DFT results

- cubic perovskite CsFeF3: r2SCAN spin polarization P close to the Fermi level -100 %, largest single-site spin moment (m_max) 3.639 μ_B
- LaMn2SiN (Cmcm), (100) surface, 3.8 Å film: N12 (remark: not the ground state; doubtful) spin polarization P close to the Fermi level -25.48 %
- Sr2NiCuSb2 (P-6m2), Co_Ni defect, 1 in 4: optPBE-vdW spin polarization P close to the Fermi level -22.38 %, total spin magnetic moment of the cell 1.555 μ_B, largest single-site spin moment (m_max) 1.315 μ_B
- LiTi3Co8Si4 (Pm-3m): PBEsol spin polarization P close to the Fermi level 28.14 %, largest single-site spin moment (m_max) 0.658 μ_B, mixing energy relative to TiCo2Si and LiCo2Si in the Fm-3m structure -16.77 meV atom⁻¹
- EuAuAs(11-20) slab (P6_3/mmc), 8.8 Å film: PBEsol spin polarization P close to the Fermi level 92.54 %, largest single-site spin moment (m_max) 6.816 μ_B
- Ni3In (Pm-3m): optB86b-vdW (remark: doubtful: the average over energy may be far from the value at the Fermi level itself, and can even change the other way) spin polarization P close to the Fermi level -26.99 %
- PdAl2 (Fm-3m), Mn_Pd defect, 1 in 16: r2SCAN spin polarization P close to the Fermi level -5.97 %, largest single-site spin moment (m_max) 3.352 μ_B
- MnFe2Ni3(010) slab (Amm2), 5.2 Å film: HSE06 (remark: doubtful) spin polarization P close to the Fermi level 14.63 %
- ScMn2Al5(100) slab (I4/mmm), 5.9 Å film: r2SCAN (remark: doubtful) spin polarization P close to the Fermi level -4.02 %
- Fe7Ga3(110) slab (C2/m), 10.5 Å film: BEEF-vdW (remark: doubtful) spin polarization P close to the Fermi level -39.63 %
- C15 TiCo2, Pb_Co defect, 1 in 16: HSE06 spin polarization P close to the Fermi level -3.69 %, total spin magnetic moment of the cell 12.34 μ_B, largest single-site spin moment (m_max) 2.061 μ_B
- YMn2Si2(100) slab (I4/mmm), 3.8 Å film: HSE06 (remark: doubtful) spin polarization P close to the Fermi level 1.34 %
- Y6VO12 (R-3), neutral Vac_Y defect, 38-atom cell: r2SCAN spin polarization P close to the Fermi level -53.06 %
- Ti2CrIr (P4/mmm), neutral Ir_Ti defect, 32-atom cell: r2SCAN+rVV10 spin polarization P close to the Fermi level -49.50 %, largest single-site spin moment (m_max) 1.631 μ_B
- Mn14FeCo (P4/mmm): PBEsol (remark: doubtful) spin polarization P close to the Fermi level -6.10 %, largest single-site spin moment (m_max) 1.423 μ_B
- VPt14Ni (P4/mmm), neutral Vac_Pt defect (site 4 of 5), 32-atom cell: r2SCAN spin polarization P close to the Fermi level -9.00 %, largest single-site spin moment (m_max) 1.079 μ_B
- L12 MnPd3 (Pm-3m), neutral Pd-on-Mn antisite, 32-atom cell: HSE06 (remark: doubtful) spin polarization P close to the Fermi level -51.37 %, total spin magnetic moment of the cell 37.95 μ_B
- CoNi3Cu2(110) slab (P4mm), 3.5 Å film: LDA (remark: doubtful) spin polarization P close to the Fermi level -71.69 %
- InCoF6 (R-3): MS-PBEl spin polarization P close to the Fermi level -99.62 %, largest single-site spin moment (m_max) 3.198 μ_B
- La6AlCrO2 (Fm-3m): r2SCAN spin polarization P close to the Fermi level -1.65 %, polycrystalline shear modulus in the Voigt-Reuss-Hill approximation 33.31 GPa, aggregate shear-wave velocity V_S 2.343 km/s, θ_D from the mean sound velocity 262.9 K
- Ba2EuTaO6 (I4/m), F_O defect (6-fold site), 1 in 18: PBEsol spin polarization P close to the Fermi level 100 %, total spin magnetic moment of the cell 19 μ_B
- cubic perovskite SrFeO3, Al_Fe defect, 1 in 8: PBEsol (remark: doubtful) spin polarization P close to the Fermi level -37.52 %
- Ba4Fe3PbO12 (Im-3m), Sr_Ba defect, 1 in 8: r2SCAN (remark: doubtful) spin polarization P close to the Fermi level 71.23 %
- Fe2Co (P-6m2), Ni substituting for Co, 12.5% Ni: PBEsol (remark: doubtful) spin polarization P close to the Fermi level 13.48 %, largest single-site spin moment (m_max) 1.541 μ_B
- La3Cu2Sn2(100) slab (Immm), 6.6 Å film: r2SCAN+D3(BJ)-ATM (remark: doubtful) spin polarization P close to the Fermi level 29.50 %
- PdCoO2 delafossite, Nb_Co defect, 25% Nb: BEEF-vdW spin polarization P close to the Fermi level 11.09 %, total spin magnetic moment of the cell 1.575 μ_B, largest single-site spin moment (m_max) 0.206 μ_B
- zeta′-Au5Sn, Fe_Sn defect, 1 in 4: LDA spin polarization P close to the Fermi level -25.80 %, largest single-site spin moment (m_max) 3.218 μ_B
- KReBr6 (R-3), Ru_Re defect, 1 in 4: SCAN+rVV10 spin polarization P close to the Fermi level 34.16 %
- ordered MoVS3.5Te0.5 (P3m1), neutral Te_S defect (site 6 of 7), 36-atom cell: HSE06+D3(BJ) spin polarization P close to the Fermi level 36.14 %, total spin magnetic moment of the cell 6.306 μ_B, largest single-site spin moment (m_max) 1.207 μ_B
- CeRh2Ge2(100) slab (I4/mmm), 4.1 Å film: EV93 (remark: doubtful) spin polarization P close to the Fermi level 65.91 %, largest single-site spin moment (m_max) 0.576 μ_B
- SrTiNiAs2(100) slab (I-4m2), 5.9 Å film: PBEsol (remark: doubtful) spin polarization P close to the Fermi level 7.57 %
- CaFe4Sb12 skutterudite, Si_Sb defect, 1 in 24: r2SCAN (remark: doubtful: the cells may be in different spin or electronic states, so their differences needn't come from the stated change) spin polarization P close to the Fermi level -42.40 %, total spin magnetic moment of the cell 4.44 μ_B, largest single-site spin moment (m_max) 1.389 μ_B